DFT results

With r2SCAN meta-GGA, we obtain for indium monosulfide (InS) (Pnnm, orthorhombic) (T = 300 K) a frequency below which heat is carried (50%) of 32 cm-1 and a frequency below which heat is carried (90%) of 84 cm-1.

With r2SCAN meta-GGA, we obtain for Hf<sub>2</sub>TiO<sub>6</sub> (hafnium titanium oxide) (P4<sub>2</sub>/mnm, tetragonal) (T = 300 K) a frequency below which heat is carried (50%) of 70 cm-1 and a frequency below which heat is carried (90%) of 231 cm-1.

Calculations on Ni<sub>3</sub>VO<sub>4</sub>(AsO<sub>4</sub>) (C2/m, monoclinic) (T = 300 K) with r2SCAN+U yield a frequency below which heat is carried (50%) of 73 cm-1 and a frequency below which heat is carried (90%) of 145 cm-1.

With r2SCAN+rVV10, we obtain for SnP<sub>2</sub>O<sub>6</sub>F<sub>2</sub> (P-3, trigonal) (T = 600 K) a frequency below which heat is carried (50%) of 52 cm-1 and a frequency below which heat is carried (90%) of 174 cm-1.

Calculations on PtTe<sub>2</sub>F (C2/m, monoclinic) (T = 300 K) with r2SCAN+rVV10 yield a frequency below which heat is carried (50%) of 49 cm-1 and a frequency below which heat is carried (90%) of 85 cm-1.

With r2SCAN meta-GGA, we obtain for MnScInS<sub>4</sub> (manganese scandium indium sulfide) (Imma, orthorhombic) (T = 600 K) a frequency below which heat is carried (50%) of 37 cm-1 and a frequency below which heat is carried (90%) of 117 cm-1.

With r2SCAN meta-GGA, we obtain for L12 FePd<sub>3</sub> (T = 300 K) a frequency below which heat is carried (50%) of 72 cm-1 and a frequency below which heat is carried (90%) of 157 cm-1.

With r2SCAN+U, we obtain for FeV<sub>2</sub>O<sub>6</sub> (iron vanadium oxide) (C2/m, monoclinic) (T = 300 K) a frequency below which heat is carried (50%) of 96 cm-1 and a frequency below which heat is carried (90%) of 497 cm-1.

Calculations on Ca<sub>2</sub>P<sub>2</sub>Se<sub>6</sub> (P2<sub>1</sub>/c, monoclinic) (T = 600 K) with r2SCAN meta-GGA yield a frequency below which heat is carried (50%) of 30 cm-1 and a frequency below which heat is carried (90%) of 99 cm-1.

Calculations on LaNiB<sub>3</sub>O<sub>7</sub> (Cmme, orthorhombic) (T = 300 K) with r2SCAN+U yield a frequency below which heat is carried (50%) of 87 cm-1 and a frequency below which heat is carried (90%) of 468 cm-1.

Calculations on Sr2Mg17 (P63/mmc) (at 300 K) with r2SCAN meta-GGA yield a frequency below which heat is carried (50%) of 48 cm-1 and a frequency below which heat is carried (90%) of 146 cm-1.

With r2SCAN meta-GGA, we obtain for BaPt(BO<sub>3</sub>)<sub>2</sub> (R-3, rhombohedral) (T = 300 K) a frequency below which heat is carried (50%) of 55 cm-1 and a frequency below which heat is carried (90%) of 146 cm-1.

With r2SCAN meta-GGA, we obtain for HgP<sub>2</sub> (mercury phosphide) (Pna2<sub>1</sub>, orthorhombic) (T = 600 K) a frequency below which heat is carried (50%) of 25 cm-1 and a frequency below which heat is carried (90%) of 145 cm-1.

With r2SCAN meta-GGA, we obtain for scandium niobate (ScNbO<sub>4</sub>) (Pnc2, orthorhombic) (T = 600 K) a frequency below which heat is carried (50%) of 83 cm-1 and a frequency below which heat is carried (90%) of 263 cm-1.

Calculations on hexagonal Mn<sub>3</sub>Ga (T = 600 K) with r2SCAN meta-GGA yield a frequency below which heat is carried (50%) of 129 cm-1 and a frequency below which heat is carried (90%) of 190 cm-1.

Calculations on stannite-type CZTS (T = 600 K) with r2SCAN meta-GGA yield a frequency below which heat is carried (50%) of 38 cm-1 and a frequency below which heat is carried (90%) of 82 cm-1.

With r2SCAN meta-GGA, we obtain for Ga4SnO8 (C2/m) (at 300 K) a frequency below which heat is carried (50%) of 75 cm-1 and a frequency below which heat is carried (90%) of 202 cm-1.

Calculations on ordered Mg<sub>0.125</sub>Zn<sub>0.875</sub>Se (F-43m, cubic) (T = 300 K) with r2SCAN meta-GGA yield a frequency below which heat is carried (50%) of 42 cm-1 and a frequency below which heat is carried (90%) of 88 cm-1.

With r2SCAN meta-GGA, we obtain for Ca<sub>2</sub>AlNbO<sub>6</sub> (calcium aluminum niobium oxide) (P2<sub>1</sub>/c, monoclinic) (T = 600 K) a frequency below which heat is carried (50%) of 92 cm-1 and a frequency below which heat is carried (90%) of 376 cm-1.

With r2SCAN meta-GGA, we obtain for LiUO<sub>2</sub>(BO<sub>3</sub>) (P2<sub>1</sub>/c, monoclinic) (T = 300 K) a frequency below which heat is carried (50%) of 45 cm-1 and a frequency below which heat is carried (90%) of 122 cm-1.

With r2SCAN meta-GGA, we obtain for ordered BeTe<sub>0.75</sub>Se<sub>0.25</sub> (P-4m2, tetragonal) (T = 600 K) a frequency below which heat is carried (50%) of 79 cm-1 and a frequency below which heat is carried (90%) of 130 cm-1.

Calculations on In(SeO3)Cl (Pbca) (at 600 K) with r2SCAN+rVV10 yield a frequency below which heat is carried (50%) of 40 cm-1 and a frequency below which heat is carried (90%) of 109 cm-1.

With r2SCAN meta-GGA, we obtain for LaMgAuP<sub>2</sub> (lanthanum magnesium gold phosphide) (P3m1, trigonal) (T = 300 K) a frequency below which heat is carried (50%) of 30 cm-1 and a frequency below which heat is carried (90%) of 171 cm-1.

With r2SCAN meta-GGA, we obtain for SrLaAl<sub>3</sub>O<sub>7</sub> (strontium lanthanum aluminum oxide) (Cmm2, orthorhombic) (T = 300 K) a frequency below which heat is carried (50%) of 54 cm-1 and a frequency below which heat is carried (90%) of 348 cm-1.

Calculations on C54 TiGe2 (Fddd) (at 600 K) with r2SCAN meta-GGA yield a frequency below which heat is carried (50%) of 76 cm-1 and a frequency below which heat is carried (90%) of 178 cm-1.

Calculations on K<sub>2</sub>Hf<sub>2</sub>O<sub>5</sub> (potassium hafnium oxide) (Pnna, orthorhombic) (T = 300 K) with r2SCAN meta-GGA yield a frequency below which heat is carried (50%) of 44 cm-1 and a frequency below which heat is carried (90%) of 337 cm-1.

Calculations on RbPrS<sub>2</sub> (rubidium praseodymium sulfide) (R-3m, rhombohedral) (T = 600 K) with r2SCAN+rVV10 yield a frequency below which heat is carried (50%) of 53 cm-1 and a frequency below which heat is carried (90%) of 109 cm-1.

With r2SCAN meta-GGA, we obtain for Nb3Ir (Pm-3n) (at 300 K) a frequency below which heat is carried (50%) of 103 cm-1 and a frequency below which heat is carried (90%) of 200 cm-1.

Calculations on delafossite YbAgO<sub>2</sub> (T = 300 K) with r2SCAN meta-GGA yield a frequency below which heat is carried (50%) of 64 cm-1 and a frequency below which heat is carried (90%) of 147 cm-1.

Calculations on SrGa<sub>2</sub>Te<sub>2</sub>Se<sub>2</sub> (Cccm, orthorhombic) (T = 300 K) with r2SCAN+rVV10 yield a frequency below which heat is carried (50%) of 37 cm-1 and a frequency below which heat is carried (90%) of 103 cm-1.

With r2SCAN meta-GGA, we obtain for Sr<sub>2</sub>YbTaO<sub>6</sub> (strontium ytterbium tantalum oxide) (P2<sub>1</sub>/c, monoclinic) (T = 600 K) a frequency below which heat is carried (50%) of 56 cm-1 and a frequency below which heat is carried (90%) of 175 cm-1.

Calculations on cadmium diphosphide (CdP<sub>2</sub>) (I4<sub>1</sub>22, tetragonal) (T = 300 K) with r2SCAN meta-GGA yield a frequency below which heat is carried (50%) of 35 cm-1 and a frequency below which heat is carried (90%) of 110 cm-1.